Within r2SCAN meta-GGA, the (110) surface of BeSiAsP (I212121) (ending in BeSiAs2 over BeSiP2, from the bulk band edges) is found to have an ionization potential of 5.53 eV.
Within r²SCAN+rVV10 with HSE06 band edges, lithium incorporated on the cadmium sublattice in monoclinic Cd1 Te2 Zn1 (Cm) (site 2a at 0.24 0 0.74, in the growth that favours it most) is found to have an E_form (EF at midgap) of -0.06 eV.
Within r2SCAN meta-GGA, a neutral gold vacancy in hexagonal Au5 Ba1 (P6/mmm) (site 2c at 1/3 2/3 0, Au-rich) is found to have a defect formation energy of 0.55 eV.
Within r2SCAN meta-GGA, the (101) tetragonal Pd1 Sn3 Sr1 surface (I4mm) (Sn-terminated, with Pd beneath) is found to have a work function φ of 4.48 eV.
Within r2SCAN meta-GGA, the (112) α-potassium acid fluoride surface (F-terminated, with K2H2F2 beneath) is found to have a shift of the outer F atoms toward the vacuum, relative to the slab midplane of -0.17 Å.
Within r2SCAN meta-GGA, orthorhombic Ca1 O10 V4 (Pmm2) is found to have a V/N of 12.8 Å^3/atom.
the (001) tetragonal Ba2 Hf1 S4 surface (I4/mmm) (S-terminated, with Ba beneath) was studied in r²SCAN+rVV10, where its calculated forbidden gap width at the crystal surface equals 1.14 eV.
Within r2SCAN meta-GGA, the (001) tetragonal Ca1 Cu3 Y2 surface (P4/mmm) (terminated by half a layer of Ca, with Cu beneath) is found to have a specific surface energy of 1.01 J/m2.